Simulation summary

Q: What does DFT-r2SCAN give for Zn2Ge2AsP3 in C2 (at 300 K)?
A: The phonon frequency below which 50% of the heat is carried is 49 cm⁻¹ and the phonon frequency below which 90% of the heat is carried is 102 cm⁻¹.

Q: What does HSE06+SOC give for electrons in O8 Se2 Sr1 Tl2 in No. 166?
A: The S at carrier concentration 1e+18 cm⁻³ and T = 300 K is -532 uV/K, the S at carrier concentration 1e+19 cm⁻³ and T = 300 K is -334 uV/K, the S at carrier concentration 1e+20 cm⁻³ and T = 300 K is -148 uV/K and the S at carrier concentration 1e+21 cm⁻³ and T = 300 K is -68 uV/K.

Q: What does HSE06+SOC give for electrons in Sc2 Se3 in No. 12?
A: The S at carrier concentration 1e+18 cm⁻³ and T = 300 K is -488 uV/K, the S at carrier concentration 1e+19 cm⁻³ and T = 300 K is -297 uV/K, the S at carrier concentration 1e+20 cm⁻³ and T = 300 K is -132 uV/K and the S at carrier concentration 1e+21 cm⁻³ and T = 300 K is -30 uV/K.

Q: What does r2SCAN and HSE06 give for Gd3Lu5O12 in P1?
A: The largest ωLO among the polar modes is 614 cm⁻¹.